Calculated properties

Ru2GeSi (space group P4/mmm, tetragonal) was studied in GGA-PBE, where its volume equals 13 Å³ per atom.